First-principles data

TaRh<sub>2</sub>Pd (P4/mmm) was studied in r²SCAN, where its average Bader volume of Ta equals 12.5 Å^3, its average Bader volume of Rh equals 15.5 Å^3 and its average Bader volume of Pd equals 15.1 Å^3.
NbCo4Ag (F-43m) was studied in r²SCAN, where its average Bader volume of Nb equals 13.9 Å^3, its average Bader volume of Co equals 11.8 Å^3 and its average Bader volume of Ag equals 16.0 Å^3.